formula	space group	experiment	method	result
SnCsS<sub>3</sub>	P-1, No. 2	band gap 2.44 eV (triclinic)	hybrid DFT (HSE06)	theoretical minimum direct band gap 2.75 eV
In<sub>4</sub>Sb<sub>3</sub>P	Pmm2, No. 25	-	hybrid DFT (HSE06)	theoretical minimum direct band gap 0.23 eV; ρ 5.47 g cm⁻³; energy relative to competing phases 30 meV per atom
Fe<sub>2</sub>La<sub>2</sub>Te<sub>5</sub>	Cmc2<sub>1</sub>, No. 36	-	hybrid DFT (HSE06)	theoretical minimum direct band gap 0.59 eV
Al<sub>4</sub>Y<sub>2</sub>Sr<sub>6</sub>O<sub>15</sub>	C2, No. 5	-	DFT (r2SCAN)	theoretical minimum direct band gap 4.89 eV